Formula; Space group; System; Method; Mean distance to the nearest neighbour [Å]; Shortest distance from Be to its first shell of neighbours [Å]; Longest distance from Be to its first shell of neighbours [Å]
Be4HgS5; I-4m2; -3% strain along [110], no Poisson relaxation; r²SCAN; 2.140; 2.085; 2.114